{"formula": "monoclinic HfO₂", "sg": "P2₁/c, no. 14", "case": "molybdenum at an interstitial site, net magnetization 1 μB (q = +5), 2 μB (q = +4)", "xc": "DD-r²SCAN", "remark": "the spin is unsure; an unsure charge correction; the host also self-traps holes; such values missed their lab check", "vertical emission energy if radiative (hole capture at charge +4) [eV]": 0.62, "vertical photoionization energy (hole release from charge +5) [eV]": 2.60}